With BLYP, we obtain for rocksalt CaSe(001) surface (17.9 Å slab) an ionization energy of 4.58 eV.
With PBE, we obtain for Al5P3N2(11-20) surface (R3m) (3.6 Å slab) an ionization energy of 5.59 eV.
Calculations on wurtzite MgTe(10-10) surface (P63mc) (11.9 Å slab) with HSE06@PBE yield an ionization energy of 6.34 eV.
With HSE06, we obtain for a nanosheet of GeBiSbTe4 (R3m) (number of layers: 2) (remark: doubtful) an ionization energy of 4.97 eV.
With PBE, we obtain for Ga2AlP3(11-20) surface (P3m1) (9.7 Å slab) an ionization energy of 5.46 eV.
With TPSS, we obtain for a (010) slab of ZrO2 (~8 Å thick, outermost Zr replaced by Ti) an ionization energy of 5.02 eV.
Calculations on the (110) surface of chalcopyrite CdGeP2 (I-42d) (6.1 Å film) with HSE06@PBE yield an ionization energy of 5.83 eV.
With HSEsol, we obtain for ordered ZnSe0.5Te0.5(11-20) surface (P3m1) (4.1 Å slab) an ionization energy of 6.41 eV.
Calculations on a nanosheet of Zr2TiSnN4Cl4 (Fmm2) (number of layers: 2) with HSE06 (remark: doubtful) yield an ionization energy of 7.31 eV.
Calculations on PbCdSSe(11-20) surface (R3m) (6.0 Å slab) with PBE yield an ionization energy of 4.96 eV.
Calculations on a nanosheet of BiSbS3 (R3m) (number of layers: 3) with LDA (remark: doubtful) yield an ionization energy of 5.89 eV.
With PBE0@PBE, we obtain for Ge5SSeTe3(010) surface (Cm) (8.2 Å slab) an ionization energy of 5.48 eV.
With PBEsol, we obtain for YAlN2(11-20) surface (P3m1) (3.4 Å slab) an ionization energy of 3.79 eV.
With r2SCAN, we obtain for body-centered tetragonal ZnO(110) surface (17.6 Å slab) an ionization energy of 6.04 eV. Measurements on ZnO (P63mc) find an ionisation energy of 7.4 eV.
Calculations on anatase TiO2(110) surface (I41/amd) (6.7 Å slab) with RPBE yield an ionization energy of 6.38 eV. Measurements on TiO2 (anatase, I41/amd) find an ionisation energy of 7.3 eV (valence band maximum relative to vacuum).
Calculations on a (110) slab of GaP (~10 Å thick, outermost P replaced by As) with PBEsol yield an ionization energy of 5.02 eV.
Calculations on a sheet of MoS2 with r2SCAN yield an ionization energy of 6.11 eV.
With PBE, we obtain for SnGe4Si(010) surface (Imm2) (H-terminated 8.2 Å slab) an ionization energy of 4.36 eV.
With r2SCAN+SOC, we obtain for ordered Si0.5Ge0.5(11-20) surface (P3m1) (H-terminated 8.0 Å slab) an ionization energy of 4.77 eV.
Calculations on a (110) slab of InSb (~9 Å thick, outermost Sb replaced by P) with r2SCAN yield an ionization energy of 5.04 eV.
Calculations on Zn3STe2(010) surface (Cm) (6.3 Å slab) with HSE06@PBE yield an ionization energy of 5.79 eV.
With HSE06@PBE, we obtain for the (100) surface of TlSe-type TlInS2 (I4/mcm) (11.6 Å film) an ionization energy of 6.39 eV.
Calculations on the (10-10) surface of PbSnS2 (R-3m) (4.8 Å film) with PBE yield an ionization energy of 4.92 eV.
Calculations on the (11-20) surface of MgCdSTe (R3m) (8.6 Å film) with LDA yield an ionization energy of 5.86 eV.
With PBEsol+D3(BJ), we obtain for Si2CGe(010) surface (Cm) (8.5 Å slab) an ionization energy of 4.91 eV.
Calculations on a nanosheet of ordered WSe1.5S0.5 (Cm) (number of layers: 2) with LDA (remark: doubtful) yield an ionization energy of 5.30 eV.
With PBE, we obtain for a sheet of Sn3Te4Se2 an ionization energy of 5.37 eV.
Calculations on KO3Cl phase II(11-20) surface (R3m) (5.7 Å slab) with r2SCAN yield an ionization energy of 6.89 eV.
With PBE, we obtain for the (010) surface of Zn2SO (Cm) (15.6 Å film) an ionization energy of 6.10 eV.
Calculations on BaGa2As2(010) surface (P21/c) (19.7 Å slab) with PBE+D4 yield an ionization energy of 3.52 eV.
Calculations on alpha-LiAlO2(11-20) surface (R-3m) (5.7 Å slab) with HSE06@PBE yield an ionization energy of 7.31 eV.
With MS2, we obtain for a nanosheet of r-BN (R3m) (number of layers: 5) (remark: doubtful) an ionization energy of 5.44 eV.